Simulation summary

crystal	symmetry	theory	remark	result
MgZrZnAl	Pmmm	r2SCAN meta-GGA	-	average interband dielectric loss factor ε″ over the 800–2500 nm band 21
NiZn₂Al	Pmmn	r2SCAN meta-GGA	-	occupation n_3d per Ni atom 9.0; Ni 3d-band center vs. EF (occupied states) -2.14 eV; occupation n_3d per Zn atom 9.9; Zn 3d-band center vs. EF (occupied states) -8.07 eV; occupation n_3p per Al atom 3.1; Al 3p-band center vs. EF (occupied states) -4.48 eV
Ba3Zn4Si4	Immm	r2SCAN meta-GGA	-	minimum Si–Si interatomic distance 2.45 Å; shortest Zn–Si bond length 2.49 Å; shortest Ba–Zn bond length 3.34 Å
Y₃PdAl₃Ge₂	P-62m	r2SCAN meta-GGA	-	plasma frequency ωp 3.03 eV; root-mean-square Fermi velocity 4.45 ×10⁵ m/s; resistivity–mean free path product (ρλ) 25.3 ×10⁻¹⁶ Ω m²; ωp,min 2.67 eV; ħω_p (max) 3.19 eV; ρλ product along the best axis 22.7 ×10⁻¹⁶ Ω m²
SrZrAs₂	R-3m	r2SCAN+rVV10	metallic, and in good metals electrons carry most of the heat	K/G 1.52; longitudinal speed of sound 5.04 km s⁻¹; vt 2.99 km s⁻¹; average sound velocity 3.31 km s⁻¹; TD 338 K; κ_min 0.72 W/m·K
Ti₂TaBi	P4/mmm	r2SCAN meta-GGA	-	V/N 18.8 Å^3/atom
LaIr	P6₃/mmc	r2SCAN meta-GGA	-	V/N 25.1 Å^3/atom
SrPt2Au4	I4/mmm	r2SCAN meta-GGA	-	principal EFG component Vzz at the Sr site 1.96 ×10²¹ V/m²; asymmetry parameter η of the Sr EFG tensor 0.00; magnitude of the Sr quadrupole coupling constant 14.4 MHz; frequency of the uppermost Sr NQR line 2.40 MHz
Nb₂O₅	P1	r2SCAN with spin–orbit coupling	-	VB spin splitting 0.00 meV; spin splitting ΔCB 0.00 meV
Fe3Ni	I4/mmm	r2SCAN meta-GGA	-	Fe 3d contribution to N(EF) in states per eV per Fe atom 0.63; Ni 3d contribution to N(EF) in states per eV per Ni atom 0.60
LiAu2Zn2	C2/m	r2SCAN meta-GGA	-	bare intraband plasma frequency ħω_p 7.73 eV; minimum unscreened plasma energy over polarizations 7.21 eV; lowest plasmon frequency 9.52 eV; plasmonic quality factor −ε1/ε2 at 633 nm 1.2; fraction of incident sunlight absorbed by an opaque specimen 23 %; light transmittance τv of a 10 nm layer 27 %
C₇H₈O₃	P2₁/c	r2SCAN+rVV10	-	shortest H–O bond length 1.01 Å; shortest C–H bond length 1.08 Å; shortest C–O bond length 1.23 Å
La2CuCoO6	R-3	r2SCAN+U shifted to the HSE06 gap	-	calculated absorption threshold measured from the band-gap energy 0.51 eV; photon energy hν at the 10 per micron onset of direct absorption 2.20 eV; absorption coefficient at 589 nm from direct transitions 0.00 per μm; ideal solar cell efficiency η (thickness L = 0.5 μm, direct absorption) 14.4 %
C₁₂H₈Br₂FeN₄	Pnnm	r2SCAN+rVV10 shifted to the HSE06 gap	-	static index of refraction (electronic only) 1.83; electronic contribution to the dielectric constant 3.34; index of refraction at 589 nm 1.92; long-wavelength birefringence 0.360; birefringence at a wavelength of 589 nm 0.471; photon energy hν at the 1 per micron onset of direct absorption 2.64 eV
Zr6N	P-31m	r2SCAN meta-GGA	-	elastic constant C11 194 GPa; elastic constant C12 75.4 GPa; elastic constant C13 68.3 GPa; elastic constant C33 196 GPa; elastic constant C44 51.2 GPa; elastic constant C15 3.3 GPa
Pd₅Se	C2/m	r2SCAN meta-GGA	-	L* 82; a* 1; b* coordinate in CIELAB colour space 4; C* (CIELAB color) 4
LaNiAs₂	I-4m2	r2SCAN meta-GGA	-	incompressibility 99 GPa
Sc₅IrBi₂	Pnma	r2SCAN meta-GGA	-	g(EF) 0.64 per eV per atom
Ca₂CoO₄	Immm	r2SCAN+U	-	shortest Co–O bond length 1.84 Å; shortest Ca–O bond length 2.28 Å
LaSnF7	P21/c	r2SCAN meta-GGA	-	electron effective mass in a direction tilted 4 degrees from the perpendicular to the ab plane 0.83 mₑ; electron effective mass me* along the b direction 1.1 mₑ; electron effective mass in a direction tilted 4 degrees from the a axis 1.1 mₑ
AuAlS₂	Pccm	r2SCAN+rVV10	-	electron effective mass along c 0.27 mₑ; electron effective mass me* along the b direction 0.33 mₑ; me* along a 1.1 mₑ
NaTl2SnBr5	Cmc21	r2SCAN+rVV10	-	calculated smallest direct gap including spin–orbit coupling (SOC) 2.06 eV
AgUI₆	P-31m	r2SCAN+rVV10 shifted to the HSE06 gap	-	no(589 nm) 2.62; n (E ∥ c, λ = 589 nm) 2.29
Sr₂Pd₃Sn	R-3m	r2SCAN meta-GGA	-	mean Sr Bader volume 18.5 Å^3; mean Pd Bader volume 23.6 Å^3; mean Sn Bader volume 24.1 Å^3
MgPdPt	Pm	r2SCAN meta-GGA	-	enthalpy of formation -0.62 eV per atom
Ca8PdAu5	I-4	r2SCAN meta-GGA	-	elastic constant C16 0.3 GPa
V₈CrAl₂	C2/m	r2SCAN meta-GGA	-	principal EFG component Vzz at the Cr site 3.65 ×10²¹ V/m²; asymmetry parameter η of the Cr EFG tensor 0.61; magnitude of the Cr quadrupole coupling constant 13.3 MHz; frequency of the uppermost Cr NQR line 7.03 MHz; principal EFG component Vzz at the Al site -1.78 ×10²¹ V/m²; asymmetry parameter η of the Al EFG tensor 0.16
Ba₃U₄O₁₂	C2/m	HSE06 hybrid DFT	-	largest unsigned sphere-projected magnetic moment among uranium sites 1.64 μ_B
Ta₂Co₂Rh	P4/mbm	r2SCAN meta-GGA	-	small-sphere absorption in water over the 400–700 nm range 9.3 μm²/μm³; small-sphere absorption in water over the 700–1350 nm range 4.1 μm²/μm³
La₃Ag₄Sn₂	C2/m	r2SCAN meta-GGA	-	plasma frequency ωp 2.23 eV; root-mean-square Fermi velocity 4.27 ×10⁵ m/s; resistivity–mean free path product (ρλ) 45.2 ×10⁻¹⁶ Ω m²; ωp,min 1.37 eV; ħω_p (max) 2.80 eV; ρλ product along the best axis 30.1 ×10⁻¹⁶ Ω m²
rhombohedral BiAlO₃	R3c	r2SCAN meta-GGA	-	principal EFG component Vzz at the Bi site -36.3 ×10²¹ V/m²; asymmetry parameter η of the Bi EFG tensor 0.00; magnitude of the Bi quadrupole coupling constant 370 MHz; frequency of the uppermost Bi NQR line 61.7 MHz; principal EFG component Vzz at the Al site 0.43 ×10²¹ V/m²; asymmetry parameter η of the Al EFG tensor 0.00
Ag₂Sb	C2/m	r2SCAN meta-GGA	-	principal EFG component Vzz at the Sb site 8.29 ×10²¹ V/m²; asymmetry parameter η of the Sb EFG tensor 0.50; magnitude of the Sb quadrupole coupling constant 109 MHz; frequency of the uppermost Sb NQR line 31.3 MHz